First-principles data

NbSnSSe3 (P3m1) by rev-vdW-DF2 → V/N 22.7 Å3/atom
cobalt molybdenum silicide CoMoSi4 (Cmmm) by WC → calculated E_gap 0.00 eV
ordered Na0.5Li0.5Ni2O3 (P-3m1) by revPBE (remark: doubtful) → density of states within about 0.4 eV of the Fermi energy 0.671 states/eV per atom, electron spin polarization in an energy window around EF -3.32 %, largest atomic spin magnetic moment 1.075 μB
Ti-Ta-Ru-Co compound TiTaRuCo5 (Pmm2) by MACE-MPA-0 (machine-learned potential) (remark: without LO-TO splitting) → top zone-centre optical mode 252 cm⁻¹
GeSi2N4 (Pm) by PET-OMAD-S (machine-learned potential) → formation enthalpy -0.89 eV atom⁻¹
indium gallium tungsten selenide In7GaWSe7 (P3m1) by vdW-DF-C09 → V/N 26.8 Å3/atom
aluminum nitride AlN, two-dimensional crystal, +0.8% uniaxial strain along the shortest lattice vector by PBE0@PBE → calculated E_gap 4.79 eV
ordered Cd0.5Zn0.5SiO3 (R3) by GW (G0W0@PBE) → calculated minimum direct band gap 5.146 eV
ordered Cd0.5Hg0.5Te (P3m1), +1% isotropic strain within the (0001) plane by Stillinger-Weber (force field) → lowest Γ-point phonon frequency excluding acoustic modes (imaginary reported as negative) 45.23 cm⁻¹
GaAl2PAs2 (P3m1), [0001] axis strained uniaxially by +1% by GFN1-xTB (tight binding) → V/N 22.3 Å3/atom
SrNi2Ge2O8 (P-3c1) by PBE+U → largest atomic spin magnetic moment 2.120 μB
Pb3Ge3WO12 (R3), -2% isotropic strain within the (0001) plane by DFT (PBEsol) → a-axis lattice constant 11.18 Å, unit cell dimension c 8.784 Å, density 6.369 g/cm^3, average nearest-neighbor distance 1.855 Å, shortest Pb nearest-neighbour distance 2.352 Å, longest Pb–neighbour distance in the first coordination sphere 2.445 Å
lacunar spinel Mo4AlS8 (F-43m), -0.75% isotropic strain within the (001) plane by DFT-LDA → calculated E_gap 0.00 eV
cobalt copper silicide CoCuSi4 (R-3m), +3% isotropic strain within the (0001) plane by PET-MAD-S 1.6 (machine-learned potential) → strain energy 16.39 meV atom⁻¹, direction-averaged in-plane stress σip (positive for tension) 6.936 GPa
ordered YSc0.5Ga0.5N2 (R3m) by MACE-MPA-0 (machine-learned potential) → isotropic shear modulus μ (Hill approximation) 81.24 GPa, Hill Young's modulus EH 210.8 GPa, single-crystal elastic constant C11 302.6 GPa, single-crystal elastic constant C12 122.3 GPa, single-crystal elastic constant C13 93.19 GPa, single-crystal elastic constant C33 336.9 GPa
Ga2AlPAs2 (P3m1), -1.2% uniaxial strain along [0001] by DFT (PBE) → V/N 22.5 Å3/atom